Simulation summary

monoclinic Bi3Na3O8 [#6]; r2SCAN; shear modulus G 36.4 GPa; modulus of elasticity 93 GPa
KLiSrH4 [I4mm]; r2SCAN; average volume per atom 14.6 Å^3/atom
Sc3MnSi6 [Cmcm]; PBE; average volume per atom 16.2 Å^3/atom
trigonal MnTiSb2 [#164]; PBE; density 6.77 g cm⁻³; decomposition energy ΔEd (compound minus competing phases) 70 meV atom⁻¹; cohesive energy 3.87 eV atom⁻¹; total density of states (TDOS) at EF 0.75 per eV per atom
monoclinic TaCs2Br4F2 [#12]; r2SCAN+rVV10; shear modulus G 7 GPa; modulus of elasticity 17 GPa
ScMn2 [Cmcm]; r2SCAN; magnetic moment per atom 0.02 μB per atom
rhombohedral YNaS2 [#166], compare: mixture; LDA against the same mixture; ΔE_LDA vs. competing-phase mixture -102 meV atom⁻¹
orthorhombic BeFeRbAs2 [#59]; r2SCAN+rVV10; density 4.66 g cm⁻³; decomposition energy ΔEd (compound minus competing phases) 42 meV atom⁻¹; cohesive energy 3.54 eV atom⁻¹; total density of states (TDOS) at EF 0.28 per eV per atom
monoclinic NbKOCl4 [#5]; r2SCAN+rVV10; heat of formation -2.11 eV atom⁻¹
Ac2S3 [Pnma]; HSE06; calculated min. direct gap 1.94 eV
monoclinic VFeF8 [#4]; r2SCAN+U; maximum on-site magnetic moment 4.08 μB; volume magnetization μ0M 0.00 T; min(E_non-FM) − EFM -89 meV per magnetic atom
rhombohedral HfBaSe3 [#167]; r2SCAN+rVV10; density 6.61 g cm⁻³; cohesive energy 5.30 eV atom⁻¹